First-principles data

We ran PBEsol+SOC on CsRb<sub>2</sub>YI<sub>6</sub> (R3) (remark: doubtful: it includes the strain energy of another functional's geometry) and found that its formation energy is -1.63 eV/atom.